DFT results

| Compound | Symmetry | System | Method | Remark | E − E(P-6m2 order, 50% unlike pairs) [meV/atom] |
|---|---|---|---|---|---|
| AuCdSn2 | P-6m2 | P-6m2 ordered phase, 75% dissimilar pairs | PBE | doubtful | -20.50 |